With PBEsol, we obtain for ZrPtSi (F-43m) a Poisson's ratio (Hill average) of 0.326, a longitudinal speed of sound in a polycrystal of 5.356 km/s, a transverse speed of sound in a polycrystal of 2.724 km/s and an elastic Debye temperature of 342.2 K.